Computed values

Formula	Case	Theory	Remark	Result
clean α-quartz SiO2(0001) terminated with Si–O–Si bridges	reaction BCl3 → BCl2* + Cl* (dissociative adsorption), 1.44 nm² cell	transition-state theory on RPBE//r²SCAN+rVV10	r2SCAN+rVV10 missed its lab check on barriers; may be largely strain	lg(r/s⁻¹) per vacant site for reaction from the gas phase at 100 °C and 1 Torr -57.7; lg(r/s⁻¹) per vacant site for reaction from the gas phase at 200 °C and 1 Torr -45.3; lg(r/s⁻¹) per vacant site for reaction from the gas phase at 300 °C and 1 Torr -37.2; lg(r/s⁻¹) per vacant site for reaction from the gas phase at 400 °C and 1 Torr -31.5
H-terminated Si(111) (one H per surface Si atom)	etch step (*Si)GeBr3 + H2O(g) → *SiH + GeBr3(OH)(g) (H2O breaking the last Ge-Si back bond), 1.15 nm² cell	transition-state theory on HSE06-D3(BJ)//r²SCAN+rVV10 with a ωB97M-V cluster correction	r2SCAN+rVV10 missed its lab check on barriers	log10 of the rate of passage through the TS in s⁻¹ per free site from the gas-phase reactant at 1 Torr and 25 °C -38.1; log10 of the rate of passage through the TS in s⁻¹ per free site from the gas-phase reactant at 1 Torr and 250 °C -20.7; log10 of the rate of passage through the TS in s⁻¹ per free site from the gas-phase reactant at 1 Torr and 600 °C -11.2; log10 k (k in s⁻¹, reaction from the adsorbed state, 25 °C) -32.3; log10 k (k in s⁻¹, reaction from the adsorbed state, 250 °C) -13.7
otherwise H-terminated Ge(110)	reaction SiH3CH3(g) → SiH2CH3* + H* (dissociative adsorption) at two bonded surface atoms (bare Ge and bare Ge), 1.36 nm² cell	transition-state theory on r²SCAN+rVV10	this method missed its lab check on barriers	log rate (base 10, s⁻¹ per free site) with the gas at 1 Torr as the initial state, at 300 °C -1.3; log rate (base 10, s⁻¹ per free site) with the gas at 1 Torr as the initial state, at 400 °C -0.8; log rate (base 10, s⁻¹ per free site) with the gas at 1 Torr as the initial state, at 500 °C -0.5; log10 of the surface reaction rate constant in s⁻¹, starting from the adsorbed state, at 300 °C 6.0; log10 of the surface reaction rate constant in s⁻¹, starting from the adsorbed state, at 400 °C 6.9; log10 of the surface reaction rate constant in s⁻¹, starting from the adsorbed state, at 500 °C 7.5
clean 2-layer Ge/Si(001)-2×1	reaction Si2H6(g) → Si2H5* + H* (dissociative adsorption) at the two atoms of one dimer (bare Ge and bare Ge), 2.36 nm² cell	transition-state theory on r²SCAN+rVV10	this method missed its lab check on barriers	log rate (base 10, s⁻¹ per free site) with the gas at 1 Torr as the initial state, at 400 °C 1.4; log rate (base 10, s⁻¹ per free site) with the gas at 1 Torr as the initial state, at 600 °C 1.5; log rate (base 10, s⁻¹ per free site) with the gas at 1 Torr as the initial state, at 800 °C 1.6; log rate (base 10, s⁻¹ per free site) with the gas at 1 Torr as the initial state, at 1000 °C 1.7; log10 of the surface reaction rate constant in s⁻¹, starting from the adsorbed state, at 400 °C 8.1; log10 of the surface reaction rate constant in s⁻¹, starting from the adsorbed state, at 600 °C 9.0
hydroxylated monoclinic HfO2(-111) with 2.3 terminal and 2.3 bridging OH/nm²	reaction O-Hf(NEt2)3* + H2O → O-Hf(NEt2)2(OH)* + HNEt2 (co-reactant's ligand exchange; following O-H* + Hf(NEt2)4 → O-Hf(NEt2)3* + HNEt2; the grafted Hf is bonded to two O of the surface), 1.31 nm² cell	transition-state theory on rev-vdW-DF2//r²SCAN+rVV10	r2SCAN+rVV10 missed its lab check on barriers; a higher saddle may lie on the way; the barrier may be largely the molecule's release from another site	log rate (base 10, s⁻¹ per free site) with the gas at 1 Torr as the initial state, at 300 °C -2.3; log rate (base 10, s⁻¹ per free site) with the gas at 1 Torr as the initial state, at 400 °C -1.7; log10 of the surface reaction rate constant in s⁻¹, starting from the adsorbed state, at 100 °C -7.6; log10 of the surface reaction rate constant in s⁻¹, starting from the adsorbed state, at 200 °C -3.3; log10 of the surface reaction rate constant in s⁻¹, starting from the adsorbed state, at 300 °C -0.5; log10 of the surface reaction rate constant in s⁻¹, starting from the adsorbed state, at 400 °C 1.5